Computed values

splitting of surface-bound BOC(CH3)(CHC(CH3)(O)) into surface-bound acac and one B adatom on the (10-15) face of Ru, acac: acetylacetonate by RPBE//rev-vdW-DF2 (remark: not checked against measurements) → energy change of the surface reaction, each species adsorbed on its own -0.05 eV